crystal  system  theory  remark  core-level W 4f7/2 binding energy (from the Fermi level, calibrated to one measured line) [eV]  core-level W 4f7/2 binding-energy shift (relative to the substrate's own line) [eV]
clean W(110)  surface W atom (bonded to H and 10 W; level with the adsorbate-free surface's top heavy atom; one of 2 alike) beside the adsorbed product of the step OH* → O* + H* (earlier: OH is adsorbed alone), at a coverage of 0.88/nm²  PBEsol ΔSCF on r²SCAN+rVV10 geometries  its lab check passed, but had no case like this; the product may have lower forms  31.16  -0.23